According to r2SCAN on r2SCAN+rVV10 geometries, reacted SF4 (split into FS (on Ti) and 3 × F (on Ti)) on bare (100) face of TiN (at a coverage of 0.86/nm²) (remark: other products may be lower) has a Φ (with adsorbate) of 4.85 eV. According to r2SCAN on r2SCAN+rVV10 geometries, the adsorbed product of the step Et* → CH2=CH2* + H* (earlier: Et is adsorbed alone) on bare (111)-oriented iridium surface (at a coverage of 0.98/nm²) (remark: the product may have lower forms) has a Φ (with adsorbate) of 5.15 eV. According to r2SCAN on r2SCAN+rVV10 geometries, intact adsorbed WOCl4 on CoSi2(111) (bare, Si-Co-Si termination) (at a coverage of 0.91/nm²) (remark: partly dissociated, with a bond stretched by over 18%; at best metastable, as a reacted form is lower) has a Φ (with adsorbate) of 5.39 eV. At the r2SCAN on r2SCAN+rVV10 geometries level, intact adsorbed AsH3 on structurally distorted (100)-oriented cubic TaN with a bare surface (at a coverage of 0.65/nm²) (remark: the thin slab distorts; the surface is metastable, as it has a lower form; at best metastable, as a reacted form is lower) shows a Φ (with adsorbate) of 2.94 eV.